Simulation summary

Formula, Symmetry, Theory, Result
BeZnGeSiAs4, I-4, GGA-PBEsol, lowest q = 0 optical phonon frequency ν_opt (minus sign if imaginary) 89.09 cm-1
trigonal CaMgPd2Si2, "P-3m1, #164", r²SCAN, c-axis resistivity–mean free path product 48.04 10⁻¹⁶ Ω m²
monoclinic SnHfO3, "P2_1/m, #11", GGA-PBEsol, atomic volume 14 Å3/atom
tetragonal Mg3Cd2O5, "I4/mmm, #139", DFT-LDA, calculated Eg 0.8 eV